Computed values

ωB97M-V//r2SCAN+rVV10 run on low-cristobalite SiO2(101) with 4.9 single silanol groups per square nanometre, reaction O-Fe(iPr-amd)* + H2O + H2O → O-Fe(OH)* + HiPr-amd + H2O (co-reactant's ligand exchange; following O-H* + Fe(iPr-amd)2 → O-Fe(iPr-amd)* + HiPr-amd; the grafted Fe is bonded to one O and one OH of the surface; iPr-amd = N,N'-diisopropylacetamidinato), A = 1.63 nm² per surface cell (remark: not checked against measurements) finished: binding energy of both co-adsorbed molecules before reaction, negative if bound = -1.35 eV, energy of the separated products relative to the separated reactants = 0.81 eV, energy of the separated products relative to the separated reactants, at the best site found = 0.44 eV, energy of the adsorbed products relative to the separated reactants, before desorption = -1.38 eV, energy required to desorb both gaseous products = 2.19 eV